Compound	Symmetry	Case	Theory	Remark	Result
InGaZnO₄ (amorphous, quench rate = 3 K/ps)	-	O vacancy holding one H (charge 0; as H on metal; the missing O was bonded to 2 In and 1 Zn; nearest metals In at 1.9 Å, In at 2.1 Å, Zn at 2.1 Å, Ga at 3.3 Å and Zn at 3.4 Å)	LAK on r²SCAN geometries	not checked against measurements; a learned potential made the glass; it may ionize in a larger cell; this form is never the stable one in HSE06	standard deviation of the whole ESR pattern from In, Ga and H hyperfine splittings 393.7 mT; standard deviation of the whole ESR pattern from In, Ga and H hyperfine splittings (without the nucleus that adds most) 155.3 mT; participation ratio of the spin (as a share of a cell of about 170 atoms) 0.054
lone germanium adatom on otherwise adsorbate-free β-Mo₂N(001)	-	-	rev-vdW-DF2	the same calculation in r2SCAN+rVV10 missed its lab check on barriers	hopping diffusion barrier in the easiest direction 1.242 eV
In-Ga-O in the amorphous phase (In:Ga at. ratio 3:1)	-	O atom (bonded to 4 In at 2.12 to 2.58 Å), non-defective cell, melt-quench realization 5	HSE06 on r²SCAN geometries	such values missed their lab check; a learned potential made the glass	quadrupole coupling C_Q of ¹⁷O 7.00 MHz
orthorhombic PdSi	Pnma	mode I cleavage on (101), MnP structure, setting with c > a > b	r2SCAN	this method missed its lab check; leaves out plastic flow and lattice trapping	Griffith mode-I fracture toughness (lowest over the crack front's directions) 0.74 MPa m^0.5; Griffith mode-I fracture toughness (highest over the crack front's directions) 0.80 MPa m^0.5
the aqueous conversion of [Ca(C5H7O2)(OH)(H2O)3] (distorted octahedral, singlet, ligand bound by 2 carbonyl O) to [Ca(C5H7O2)(OH)(H2O)4] (capped trigonal prismatic, singlet, ligand bound by 2 carbonyl O)	-	balanced by liquid water; ligand, in any protonation state: acetylacetonate	r²SCAN-D4/SMD//B3LYP-D4 with no outer waters	not checked against measurements	standard Gibbs energy change at 25 °C -0.9 kJ/mol
wurtzite CdS	-	Si interstitial defect	r²SCAN+rVV10	-	Bader charge of the Si atom (defect charge 0) 0.75 e
cubic TiN	Fm3̄m	pure shear stress on the (111) plane in the [11̄0] direction	RPBE	-	true shear stress (at 1.4% shear strain) 2.72 GPa; true shear stress (at 3.5% shear strain) 6.68 GPa; true shear stress (at 7% shear strain) 12.8 GPa; true shear stress (at 10.5% shear strain) 18.4 GPa; true shear stress (at 14% shear strain) 23.2 GPa; true shear stress (at 17.5% shear strain) 26.7 GPa
OH-terminated β-Ga₂O₃(010) with 5.8 terminal and 5.8 bridging hydroxyls per nm²	-	surface Ga atom (bonded to 4 O, and to F of the adsorbate; 1.8 Å below the adsorbate-free surface's top heavy atom) beside intact adsorbed MoF6, θ = 0.73 nm⁻²	HSE06 ΔSCF on r²SCAN+rVV10 geometries	its lab check passed, but had no case like this; its calibration, in a metal, may not carry over; at best metastable, as a reacted form is lower; a bond of the surface opens	core-level Ga 2p3/2 binding energy (from the vacuum level of the adsorbate-free surface, calibrated to one measured line) 1123.16 eV
Ga-Zn-O in the amorphous phase (Ga:Zn at. ratio 1:1)	-	Zn atom (bonded to 4 O; 3.16 Å from the defect) at interstitial H (charge -1; as a hydroxyl; nearest metals Zn at 2.2 Å, Zn at 2.3 Å, Zn at 2.4 Å, Zn at 2.5 Å and Zn at 2.8 Å)	r2SCAN	not checked against measurements; a learned potential made the glass; metals trap two of the electrons; includes a lasting rearrangement of the glass; without the cell's charged background, about 0.2 eV higher per unit of positive charge; with the core hole its sign may differ	initial-state Zn 1s binding-energy shift (relative to its element's mean in the defect-free film) -0.03 eV; initial-state Zn 1s binding-energy shift (relative to the same atom without the defect) 0.72 eV
GaP	-	Ga-on-P antisite defect, N↑ − N↓ equivalent to 3 μB at q = +1 and 2 μB at q = 0	r2SCAN	the spin is unsure; a lower electronic state was found; from an extrapolated curve; such barriers missed their lab check, and real ones can be far lower	classical capture barrier from the configuration-coordinate curves (electron capture at charge +1) 1.35 eV
MgO	-	defect pair of a substitutional Ga impurity at the Mg site and a substitutional B impurity at the Mg site, charge +1, spin 1/2, about Cs symmetry, nucleus: O with 1 B at 1.53 Å and 5 Mg at 2.09 to 2.40 Å, 1.53 Å from the atom with the most spin, mean of 2 alike	r²SCAN on HSE06 geometries	this charge is never the stable one; in a test radical the isotropic part was over 25% off the all-electron value	isotropic ¹⁷O hyperfine coupling a -68.6 MHz; axial ¹⁷O hyperfine coupling b (A∥ = a + 2b) -6.12 MHz
SiH2I adsorbed on Si-terminated CoSi2(111) precovered with 2.7 Me-amd per nm²	-	1.49 nm² cell, Me-amd: N,N'-dimethylacetamidinate	RPBE//rev-vdW-DF2	the same calculation in rev-vdW-DF2 missed its lab check on clean surfaces; an adsorbed state may be short-lived; the layer has a lower arrangement that the search missed	formation energy (against SiH4(g), HI(g) and H2(g)) -0.70 eV
aqueous cleavage of the Si-As bond of SiH2(OH)-AsH2 (a cluster model of arsenic-doped silicon) by HF2⁻ with NH4⁺	-	associative route in 1 M pre-associated etchant with 3 extra explicit solvent waters	PBE0-D3(BJ)/SMD//B3LYP-D4	this method missed its lab check; in ωB97M-V/SMD it lies below a neighboring minimum, so is no barrier from that side	Gibbs energy of the second transition state relative to the separated reactants (Si-As breaks and H transfer, 25 °C) 37.1 kJ/mol
Be+Sn co-substituted AlN in the zinc blende structure (cation site fractions: Be 12.5%, Sn 12.5%)	-	cell and ions relaxed to zero stress, single Al₃₆Be₆Sn₆N₄₈ SQS cell	r²SCAN+rVV10	-	mean Bader charge of Al 2.49 e; mean Bader charge of Sn 1.99 e; mean Bader charge of Be 1.73 e; mean Bader charge of N -2.33 e
diamond cubic Si	Fd-3m	Au on Si's site next to In on Si's site, charge -1, spin 1/2, about Cs symmetry, nucleus: In with 3 Si at 2.53 to 2.54 Å and 1 Au at 2.74 Å, part of the defect, 3.84 Å from the atom with the most spin	PBEsol on HSE06 geometries	the isotropic part lacks core polarization	isotropic ¹¹⁵In hyperfine coupling a -31.5 MHz; axial ¹¹⁵In hyperfine coupling b (A∥ = a + 2b) 8.72 MHz
an O vacancy with added N near the interface of amorphous Al2O3 on amorphous InGaZnO4	-	2.0 Å into the amorphous Al2O3 from interface 2	HSE06	one site in one model; the passivant doesn't stay bonded at the defect	net spin moment (charge state +5) 0.00 μB; length of the N atom's shortest bond, to O (charge state +5) 1.224 Å; intrinsic atomic orbital (IAO) charge of the N atom (charge state +5) 0.38 e
calcium and tantalum co-doped ZrO₂, monoclinic P21/c polymorph, 6.25% and 12.5% of cation sites respectively	-	cell and ions relaxed to zero stress, single Zr₂₆Ta₄Ca₂O₆₄ SQS cell	LDA	not checked against measurements	mean optical permittivity 5.31
SiH₃Br(ads) on the mixed Mo–Si termination of tetragonal MoSi₂(110)	-	-	rev-vdW-DF2	-	shortest bond from adsorbate Si to surface Mo 2.52 Å; shortest bond from adsorbate H to surface Mo 1.81 Å; shortest bond from adsorbate Br to surface Mo 2.73 Å; longest Si-H bond length within the adsorbate 1.77 Å; Si-Br bond length within the adsorbate 2.62 Å
AlAs	F-43m	under a constant hydrostatic pressure of 4 GPa, in tension along [100], other stresses relaxed, stress and strain counted from the hydrostatic state	r2SCAN	on a k-mesh that may miss the band edges	calculated band gap (at 12.5% tensile strain) 1.21 eV; calculated band gap (at 15% tensile strain) 1.09 eV; calculated band gap (at 17.5% tensile strain) 0.98 eV; calculated band gap (at 20% tensile strain) 0.74 eV; calculated band gap (at 22.5% tensile strain) 0.44 eV; calculated band gap (at 25% tensile strain) 0.15 eV
a-InGaZnO (In:Ga:Zn = 2:3:1)	-	In atom (bonded to 6 O at 2.15 to 2.27 Å), non-defective cell, melt-quench realization 5	r2SCAN	such values missed their lab check, which had only other elements; a learned potential made the glass	quadrupole coupling C_Q of ¹¹⁵In -135 MHz; field-gradient asymmetry η 0.67
Ru(0001), with a full layer of H in fcc hollows	-	O atom (in C8H21HfO4; bonded to H, C and Hf) of reacted Hf(OEt)4 (turned into C8H21HfO4 (with H from the slab, on Ru)), coverage 0.63 per nm²	PBEsol ΔSCF on r²SCAN+rVV10 geometries	its lab check passed, but had no case like this; other products may be lower	core-level O 1s binding energy (from the Fermi level, calibrated to one measured line) 533.22 eV
HfZrO₄	Pc	defect pair of a substitutional W impurity at the Hf site and a substitutional Ga impurity at the Hf site, polar orthorhombic phase, Hf and Zr in alternate (001) planes, charge 0, spin 1/2, about C1 symmetry, nucleus: Zr with 7 O at 2.06 to 2.27 Å, 3.39 Å from the atom with the most spin	r²SCAN on HSE06 geometries	not checked against measurements	quadrupole coupling eQVzz/h of ⁹¹Zr 30.6 MHz
zircon (ZrSiO₄)	-	defect pair of a substitutional N impurity at the O site and a substitutional La impurity at the Zr site, charge +1, spin 1/2, about C1 symmetry, nucleus: Si with 3 O at 1.59 to 1.60 Å and 1 N at 1.81 Å, 1.81 Å from the atom with the most spin	HSE06	a lower, rearranged state exists; the isotropic part lacks core polarization	principal ²⁹Si hyperfine value (smallest in size) 1.40 MHz; principal ²⁹Si hyperfine value (middle in size) 9.98 MHz; principal ²⁹Si hyperfine value (largest in size) 10.3 MHz
bare Al(111)	-	C atom (in CH2O; bonded to 2 H and O, and to Al of the surface) of the adsorbed product of the step OMe* → H2C=O* + H* (earlier: OMe is adsorbed alone), coverage 0.91 per nm²	r²SCAN on r²SCAN+rVV10 geometries	the product may have lower forms	Bader charge of C (ground state) -0.22 e; Bader charge of C (with the core hole, counting its charge) -0.84 e; adsorbate's gain of Bader electrons with the core hole (which overstates the charge transfer) 0.46
CO* → C* + O* on C-precovered Rh(211) (5.6 C atoms/nm²)	-	periodic surface cell of 1.07 square nanometres	harmonic transition-state theory on rev-vdW-DF2	this method missed its lab check on clean surfaces' barriers; the surface itself rearranges; the layer has a lower arrangement that the search missed; the layer rearranges into a lower form than its reference	log10 of the forward rate constant in s⁻¹ (200 °C) -16.3; log10 of the forward rate constant in s⁻¹ (300 °C) -11.4; log10 of the forward rate constant in s⁻¹ (400 °C) -7.9; log10 of the backward rate constant in s⁻¹ (300 °C, per site at unit coverages) 0.2
Mg4 cluster adsorbed on clean RuO₂(110)	-	putative global minimum, unreacted with the surface	PBEsol	the same calculation in r2SCAN+rVV10 missed its lab check; rests on an intact structure that is metastable against reacting with the surface; the slab's magnetism may be an artefact	binding energy per atom against isolated adatoms (positive if bound) 0.08 eV; energy to detach one atom as an isolated adatom 0.20 eV; energy per atom relative to the bulk metal -1.38 eV; binding energy per atom against free atoms (positive if bound) 3.09 eV; energy to split into adsorbed clusters of 2 and 2 atoms -0.19 eV
W on Ga's site with added H near the interface of amorphous HfO2 on amorphous InGaZnO4	-	6.1 Å into the amorphous InGaZnO4 from interface 1	HSE06	one site in one model; this method missed its lab check	isotropic W-183 hyperfine coupling of the atom with the most spin (charge state +3) -113.9 MHz
hydroxylated α-Al2O3(1-102), with 4.1 terminal OH and 4.1 bridging OH per nm²	-	band of the bend of OH bonded to three Al (the 3rd highest in wavenumber of 4 such; one mode per cell) at the reacting site after the step O-H* + SiMe3(NMe2) → O-SiMe3* + HNMe2, 1.2 nm² cell	r²SCAN+rVV10	not checked against measurements; the product may have lower forms	infrared intensity (per cell, field normal to the surface) 11 km/mol
Ga-Zn-O in the amorphous phase (Ga:Zn at. ratio 5:1)	-	O atom (bonded to 3 Ga; to 4 Ga without the defect; 2.82 Å from the defect) at an O vacancy holding one H (charge -1; as H on metal; the missing O was bonded to 3 Ga and 1 Zn; nearest metals Ga at 1.6 Å, Ga at 1.7 Å, Ga at 2.3 Å, Zn at 2.6 Å and Ga at 3.4 Å)	r2SCAN	such values missed their lab check; a learned potential made the glass; metals trap two of the electrons	quadrupole coupling C_Q of ¹⁷O -3.60 MHz; field-gradient asymmetry η 0.71
orthorhombic MgZnO₂	Pmc2₁	substitutional Re impurity at the Zn site, alloy with an ordered atomic arrangement	r²SCAN with HSE06 band edges	-	lowest stable charge 0.00 e
gaseous SiCl4(PMe3)	-	name: tetrachloro(trimethylphosphine)silicon	binary-encounter-Bethe (BEB) theory on G0W0 levels//ωB97X-D3(BJ)	not checked against measurements	total electron-impact ionization cross section at 70 eV 30.2 Å²; total electron-impact ionization cross section at 100 eV 28.7 Å²; total electron-impact ionization cross section at 200 eV 22.0 Å²; total electron-impact ionization cross section at 500 eV 12.5 Å²; total electron-impact ionization cross section at 1000 eV 7.47 Å²
Ga-Zn-O in the amorphous phase (Ga:Zn at. ratio 1:5)	-	12 O atoms (those within 4 Å of the defect) at interstitial H (charge -1; as H on metal; nearest metals Zn at 1.6 Å, Zn at 1.8 Å, Zn at 3.1 Å, Zn at 3.2 Å and Ga at 3.3 Å)	r2SCAN	not checked against measurements; a learned potential made the glass; usually not the lowest form at this charge; without the cell's charged background, about 0.2 eV higher per unit of positive charge	mean initial-state O 1s binding-energy shift (relative to the same atoms without the defect) -0.07 eV